Computed values

Zn4P6N12S [I-43m] | HSE06 | m$_{e}$*: 1.25 m_0